Calculated properties

When Zr6MoTe2 [#189] is calculated with r2SCAN, the per-atom electron population of the occupied Zr(4d) states is 3.2, the Zr 4d-band center vs. EF (occupied states) is -1.88 eV, the per-atom electron population of the occupied Mo(4d) states is 5.4, the Mo 4d-band center vs. EF (occupied states) is -2.03 eV, the per-atom electron population of the occupied Te(5s) states is 1.6 and the Te 5s-band center vs. EF (occupied states) is -13.16 eV.
When Mg2RhPt9 [P4/mmm] is calculated with r2SCAN, the per-atom electron population of the occupied Rh(4d) states is 8.2, the Rh 4d-band center vs. EF (occupied states) is -2.77 eV, the per-atom electron population of the occupied Pt(5d) states is 9.0 and the Pt 5d-band center vs. EF (occupied states) is -3.44 eV.
We ran r2SCAN+rVV10 on Cs2InSn2Br7 [#139] and found that its per-atom electron population of the occupied Cs(5p) states is 6.0, its mean energy of the filled cesium 5p states measured from the valence band edge is -9.07 eV, its per-atom electron population of the occupied In(5s) states is 2.0, its mean energy of the filled indium 5s states measured from the valence band edge is -4.60 eV, its per-atom electron population of the occupied In(5p) states is 0.5 and its per-atom electron population of the occupied Sn(5s) states is 1.9.
We ran r2SCAN on CuAg5Ga4 [#12] and found that its per-atom electron population of the occupied Cu(3d) states is 9.7, its Cu 3d-band center vs. EF (occupied states) is -3.43 eV, its per-atom electron population of the occupied Ag(4d) states is 9.8, its Ag 4d-band center vs. EF (occupied states) is -4.96 eV, its per-atom electron population of the occupied Ga(4s) states is 1.2 and its Ga 4s-band center vs. EF (occupied states) is -6.45 eV.